Simulation summary

one N atom replacing one O atom in amorphous Ga-Zn oxide (Ga:Zn atomic ratio 5:1), mean over sites | HISS (remark: a learned potential made the glass; not checked against measurements, and a related check on crystals missed) | reaction energy for filling the oxygen vacancy with ½N<sub>2</sub> (charge state 0 → -1, Fermi level at the CBM, negative if favorable) -1.21 eV
amorphous InGaO_x (In/Ga = 1/2), O atom (bonded to 1 In and 2 Ga; 3.06 Å from the defect) at an O vacancy (charge 0; the missing O was bonded to 2 In and 1 Ga; nearest metals In at 1.6 Å, Ga at 1.8 Å, In at 2.7 Å, Ga at 3.0 Å and Ga at 3.3 Å) | LAK on r2SCAN geometries (remark: such values missed their lab check; a learned potential made the glass) | ¹⁷O quadrupolar coupling constant C_Q 4.17 MHz
bare NiAl(110) surface, ordered monolayer of the amine C18H39N (R-NH2 → RNH2*, R = octadecyl), 3.46 molecules per nm², 2 per cell | BEEF-vdW on rev-vdW-DF2 geometries (remark: not checked against measurements) | energy of reaction per attached molecule starting from the unfunctionalised substrate and the gas (negative if downhill) -1.69 eV | work function of the bare surface 4.91 eV
tetragonal (P42/nmc) Hf0.75Zr0.25O2 with Si on 6.25% of the cation sites, stress-free, one quasi-random Hf23Zr7Si2O64 cell | r2SCAN+rVV10 (remark: not checked against measurements; the tetragonal cell is distorted, and is tetragonal only on average) | pseudocubic lattice parameter, shortest axis 5.036 Å | second-longest pseudocubic lattice parameter 5.048 Å | longest pseudocubic lattice parameter 5.195 Å
interstitial Co inside the layer in free-standing monolayer InSe | HSE06 (remark: such values missed their lab check) | ε(0/+1) − E<sub>v</sub> 1.61 eV | E<sub>c</sub> − ε(0/+1) 0.66 eV | charge-state transition energy E(+1/0) on the absolute vacuum scale -4.82 eV | ε(-1/0) − E<sub>v</sub> 2.63 eV | E<sub>c</sub> − ε(-1/0) -0.36 eV | charge-state transition energy E(0/-1) on the absolute vacuum scale -3.81 eV
bulk LaCl3 in P63/m, etch reaction LaCl3(s) + 2 CH3SH(g) → LaCl(SCH3)2(g) + 2 HCl(g) | HSE06-D3(BJ)//r2SCAN+rVV10 (remark: only r2SCAN+rVV10 has a lab check's verdict) | overall reaction energy, normalized per atom removed 5.31 eV
amorphous In-Ga-Zn oxide (In:Ga:Zn = 3:2:1), In atom (bonded to 5 O; 3.22 Å from the defect) at interstitial H (charge +1; as a hydroxyl; nearest metals Ga at 2.3 Å, Zn at 2.5 Å, Ga at 2.7 Å, In at 2.7 Å and Ga at 3.0 Å) | LAK on r2SCAN geometries (remark: such values missed their lab check, which had only other elements; a learned potential made the glass) | ¹¹⁵In C_Q -154 MHz
entrance-channel complex of the gas-phase MoCl<sub>4</sub> + SiHCl<sub>3</sub> → MoH(SiCl<sub>3</sub>)Cl<sub>4</sub> oxidative addition, triplet | r2SCAN-D4//ωB97X-D3(BJ) (remark: not checked against measurements) | enthalpy at 298 K with respect to the infinitely separated reactants -7.3 kJ/mol
indium gallium zinc oxide (InGaZnO<sub>4</sub>) in P2/m, Ir-on-Ga substitution (Ir<sub>Ga</sub>), Ga and Zn ordered in rows, charge 0, spin 1, about Cs symmetry, nucleus: Ir with 5 O at 2.02 to 2.10 Å, part of the defect and with the most spin | HSE06 (remark: transition-metal guests' couplings missed their lab check; much of the isotropic part may be the PAW potential's error; the PAW potential made test molecules' isotropic parts too large; the orbital term is left out, and may be large; the isotropic part lacks core polarization; in a test radical the isotropic part was over 25% off the all-electron value) | smallest-magnitude principal component of the Ir-193 HFC tensor -29.5 MHz | principal ¹⁹³Ir hyperfine coupling constant (second largest in magnitude) -39.9 MHz | largest-magnitude principal component of the Ir-193 HFC tensor -101 MHz
clean Au(111), ordered monolayer of the carboxylic acid C12H24O3 (R-COOH → RCOO* + ½ H2, R = 11-hydroxyundecyl), 3.92 molecules per nm², 2 per cell | rev-vdW-DF2 (remark: this kind of calculation missed its lab check; without the herringbone reconstruction) | monolayer thickness (top atom of the uncoated surface to top atom of the molecules, excluding H) 12.4 Å
columbium carbide (NbC) in Fm-3m, bound B–vacancy pair, with the vacancy on the Nb site,, B next to 3 C | RPBE on rescaled r2SCAN geometries (remark: not checked against measurements) | binding energy of interstitial boron to the vacancy excluding ZPE (positive for attraction) 3.13 eV | zero-point-corrected vacancy binding energy E<sub>bind</sub> of interstitial B (ZPE from r2SCAN, positive when binding is favorable) 3.14 eV
B diffusion along the Σ7 (21-30)[0001] symmetric tilt grain boundary in hcp Ru | RPBE (remark: the same calculation in r2SCAN missed its lab check) | E(substitutional B) − E(most stable B state there) 0.67 eV | ΔE(B_i) relative to the most stable B state there 0.00 eV
4H-SiC(0001):H (1 H per top Si), etch step (*C)3Si• + CH2F2(g) → (*C)3SiF + CH2F(g) (the dangling bond taking F from CH2F2), 0.98 nm² cell | r2SCAN+rVV10 (remark: this method missed its lab check on barriers; on the hexagonally stacked one of this polytype's two terraces; semilocal DFT tends to lower or remove radicals' barriers) | barrier height ΔE‡ above the adsorbed pre-reaction complex 0.79 eV | transition state energy E<sub>TS</sub> referenced to the free reactants 0.64 eV | reverse barrier from the adsorbed products 2.28 eV | overall energy barrier (largest increase from any state to a subsequent one, including desorption) 0.79 eV
trinickel aluminide (Ni<sub>3</sub>Al) in Pm-3m, Br hopping between interstitial positions, on the way Br takes a site of Ni and pushes that atom out | PBEsol + harmonic transition-state theory on rescaled r2SCAN geometries and vibrations (remark: not checked against measurements; run without spin, though r2SCAN would give the crystal moments; the small cell strains the interstitial, raising its energy; the small cell strains the saddle, raising its energy; most of the impurity would be trapped at vacancies, so a measured diffusivity would be lower) | log10 of the diffusion coefficient in m²/s at 100 °C -19.3 | log10 of the diffusion coefficient in m²/s at 400 °C -13.6 | log10 of the diffusion coefficient in m²/s at 800 °C -11.0 | activation energy for diffusion from the Arrhenius slope at 400 °C 0.94 eV | base-10 logarithm of the Arrhenius prefactor for diffusion in m²/s at 400 °C -6.6
α-cristobalite SiO<sub>2</sub>(101) surface with 4.9 single silanol groups per nm², band of the Si-O stretch of OH bonded to Si (the higher in wavenumber of 2 such; 3 modes per cell) at the reacting site after the step O-SiMe3* + Sn(NMe2)4 → O-Sn(NMe2)3* + SiMe3(NMe2) (earlier: SiMe3(NMe2) binds at O-H and loses NMe2 as HNMe2), 1.6 nm² cell | rev-vdW-DF2 (remark: not checked against measurements; the product may have lower forms) | absolute IR intensity A per cell (E-field perpendicular to the surface) 220 km/mol
diamond(111) fully terminated by H, one H per top-layer C atom, ordered monolayer of the alkene C20H40 (C-H* + R-CH=CH2 → C-CH2CH2R*, R = octadecyl), 3.65 molecules per nm², 1 per cell | rev-vdW-DF2 | count of tail torsion angles in the gauche state 0 per cell | mean number of adsorbate–substrate bonds 1 per molecule | bond length from the molecule's C to the surface's C 1.58 Å
titanium tantalum nitride TiTaN<sub>2</sub> in I4<sub>1</sub>/amd, migration of the In<sub>N</sub>–V<sub>N</sub> pair, an ordered alloy | r²SCAN | net atomic charge of In from Bader analysis, lowest-energy state -0.93 e | magnetic moment of the indium atom in the minimum-energy configuration 0 μB | relaxation volume in the lowest-energy state 17.9 Å3 | minimum In-Ti distance in the ground state 2.36 Å | minimum In-Ta distance in the ground state 2.54 Å | minimum In-N distance in the ground state 2.87 Å
rutile germanium(IV) oxide in P4<sub>2</sub>/mnm, Mo-on-Ge substitution (Mo<sub>Ge</sub>), net spin 2 μB at charge 0 and 3 μB at charge -1 | HISS (remark: such values missed their lab check) | Franck–Condon relaxation energy in charge state 0 after a vertical transition from charge state -1 0.94 eV | Huang–Rhys factor S for relaxation in charge state 0 from the geometry of charge state -1 11 | energy of the effective phonon mode at charge 0, 1D configuration coordinate for the 0/-1 transition 82 meV | Franck–Condon relaxation energy in charge state -1 after a vertical transition from charge state 0 0.95 eV | Huang–Rhys factor S for relaxation in charge state -1 from the geometry of charge state 0 11 | energy of the effective phonon mode at charge -1, 1D configuration coordinate for the 0/-1 transition 81 meV
Hf–N hydrolysis step in wet etching of surface-oxidized hafnium nitride by pure water (Hf(OH)<sub>3</sub>-NHHf(OH)<sub>3</sub> cluster), 3 further explicit waters, in pure water, hydrolysis | PBE0-D3(BJ)/SMD//B3LYP-D4 (remark: this method missed its lab check; includes the metal's uptake of water; the metal may hold too few waters; forms with a further bridge, which can be much lower, were left out) | Gibbs free energy of the reactant complex relative to the separated reactants at 25 °C -149.0 kJ/mol | G(TS) − ΣG(isolated reactants) for Hf–N bond cleavage at 25 °C -87.3 kJ/mol | product-complex free energy at 25 °C, referenced to the free reactants -183.1 kJ/mol
hydroxylated (0001) surface of wurtzite ZnO with 5.6 bridging OH groups per nm², surface Zn atom (bonded to 3 O, and to O of the adsorbate; 1.2 Å below the adsorbate-free surface's top heavy atom) beside reacted iPrOH (split into C3H7O (on Zn) and H (on O)), coverage 0.92 per nm² | r2SCAN on r2SCAN+rVV10 geometries (remark: the slab has an unscreened polarization field; other products may be lower) | ground-state q<sub>Bader</sub>(Zn) 1.29 e | Bader charge on Zn in the core-hole state, including the charge of the hole 1.87 e
α-Al2O3 in R-3c, Ta on Al's site, charge +1, spin 1/2, about C1 symmetry | PBEsol on HSE06 geometries | total aluminum spin population 0.04 electrons | total oxygen spin population 0.28 electrons | total tantalum spin population 0.68 electrons
decomposition (CH₃)₂NNH₂* → N(CH₃)₂* + NH₂* at 2.3 (EtCp) nm⁻² precoverage on Mo(110), 1.75 nm² cell | RPBE//rev-vdW-DF2 (remark: the reactant is unbound in this method, so this means little) | activation energy from the adsorbed reactant 0.74 eV
oxygen vacancy near the interface of germanium (001) with GeO<sub>2</sub>, 5.1 Å into the amorphous GeO2 from interface 2, total charge 0, reaction: Ge-Ge + a free H atom → Ge• + H-Ge, or a bridge of H | RPBE (remark: one path at one site in one model; a doubtful saddle; may include a change elsewhere in the stack; no saddle lies above both ends; not checked against measurements) | back-reaction barrier, E<sub>b</sub>,rev 2.20 eV
aqueous cleavage of the Si-H bond of SiH2(CH3)-H (a cluster model of hydrogen-rich SiC or SiCO) by water, 3 further explicit waters, in pure water, direct path with no adduct | ωB97M-V/C-PCM//B3LYP-D4 (remark: this method missed its lab check; the change with temperature is unreliable) | log10 of the pseudo-first-order Eyring rate constant per bond in s⁻¹ at 80 °C in pure water -9.9 | log10 of the pseudo-first-order Eyring rate constant per bond in s⁻¹ at 160 °C in pure water -7.2
HfSiO4 in I41/amd, Y on Hf's site next to interstitial H, in its lowest form at each charge | HSEsol (remark: the supercell may bias an open shell's anisotropy; not checked against measurements) | slope of defect formation energy vs. (001) biaxial tensile strain, charge state +1, Fermi level at VBM -193 meV/% | lowest slope of formation energy vs. tensile strain among defect orientations, uniaxial stress along [100], charge +1, Fermi level at the valence band maximum -115 meV/% | max ∂E<sub>form</sub>/∂ε for [100] uniaxial stress, tension positive, maximum taken over orientations, charge state q = +1, ε<sub>F</sub> = VBM -68 meV/%
amorphous In-Ga-Zn oxide (In:Ga:Zn = 1:4:1), Ga atom (bonded to 5 O; 3.47 Å from the defect) at an O vacancy holding two H (charge 0; as two H on metals; the missing O was bonded to 1 In, 1 Ga and 1 Zn; nearest metals Ga at 1.7 Å, Zn at 2.1 Å, In at 2.3 Å, Ga at 3.3 Å and Ga at 3.7 Å) | r²SCAN (remark: such values missed their lab check; a learned potential made the glass) | ⁷¹Ga quadrupolar coupling constant C_Q 23.5 MHz | asymmetry parameter η of the electric field gradient tensor 0.20
aqueous acid attack by H<sub>3</sub>O⁺ on cluster-modeled SiGe (SiH<sub>2</sub>(OH)-GeH<sub>3</sub>) with hydrolytic Si-Ge bond rupture, 3 further explicit waters, etchant at 1 mol/L, direct path with no adduct | ωB97M-V/SMD//B3LYP-D4 (remark: this method missed its lab check; the change with temperature is unreliable; probably too high, as the hydronium must stay beside the bond; ωB97M-V's barriers for Ge and SiGe are far above those from measured etch rates) | Δ‡G at 80 °C (greatest increase from the reactants or any preceding local minimum) 140.6 kJ/mol | log10 of the per-bond transition state theory rate in s⁻¹ at 80 °C in 1 M etchant -7.9 | Δ‡G at 160 °C (greatest increase from the reactants or any preceding local minimum) 156.5 kJ/mol | log10 of the per-bond transition state theory rate in s⁻¹ at 160 °C in 1 M etchant -5.9
rock salt magnesium monoxide, S hopping between interstitial positions, path: the lowest for long-range travel, charge 0 | HSE06 (remark: a rival form or path lies close; not checked against measurements) | lowest principal value of the migration dipole tensor, P<sub>saddle</sub> − ⟨P<sub>ground</sub>⟩ with the ground state averaged over its orientations (positive when it dilates the lattice) -9.8 eV | intermediate principal value of the saddle-point elastic dipole tensor relative to the orientation-averaged ground state (positive = expansive) -3.5 eV | ΔP<sub>max</sub>, largest principal elastic dipole of the transition state after subtracting the orientation-averaged ground-state dipole (positive for dilatation of the crystal) 12.5 eV
free-standing Hf<sub>0.5</sub>Zr<sub>0.5</sub>O<sub>2</sub> slab (parent phase: polar orthorhombic Pca21, orientation: (001), cation layers: 6), polar axis c, Hf and Zr in alternate planes, with 1 HF taken up on each face per 26 Å² cell, faces named by its polarization as cut | r2SCAN on r2SCAN+rVV10 geometries (remark: not checked against measurements; the film left that phase as it relaxed, and what it became depends on the search; sensitive to the arrangement of H) | vacuum level on the side the polarization points toward minus that on the opposite side -0.36 eV
oxygen outdiffusion at silicon-terminated tetragonal WSi<sub>2</sub>(112), the most weakly bound atom of an adsorbed layer of 4.8 O atoms/nm² (4 per cell), with the others left on the surface, from its most stable site up to 2.15 Å deep to that on the surface | BEEF-vdW on rescaled rev-vdW-DF2 geometries (remark: not checked against measurements; a lower route may have been missed; the saddle leads to a state with another adatom moved; not the effective barrier, as the route passes a lower minimum that would trap the atom) | energy of the saddle point relative to the starting site, without zero-point energy 0.28 eV
zinc blende gallium monophosphide in F-43m, I-on-P substitution (I<sub>P</sub>), in the growth that favours it most, with chemical potentials relative to the elements of -1.06 eV for I and -1.05 eV for P | r2SCAN with HSE06 band edges (remark: not converged with the cell's size; not checked against measurements) | charge-state +2 formation energy (E<sub>F</sub> at the VB maximum) 0.35 eV | charge-state +1 formation energy (E<sub>F</sub> at the VB maximum) 2.02 eV | charge-state 0 formation energy (E<sub>F</sub> at the VB maximum) 3.77 eV | formation energy with the Fermi level at midgap 2.61 eV
Si–N bond cleavage by HF together with H<sub>3</sub>O⁺ in the silicon nitride cluster model Si(OH)<sub>3</sub>-NHSi(NH<sub>2</sub>)<sub>3</sub> in aqueous solution, 3 further explicit waters, etchant at 1 mol/L, its parts already together, associative path | ωB97M-V/C-PCM//B3LYP-D4 (remark: this method missed its lab check; the change with temperature is unreliable; ωB97M-V's Si-N barriers are far below those from measured etch rates) | log10 k (Eyring, per bond, k in s⁻¹, 80 °C, 1 M preassociated etchant) 7.7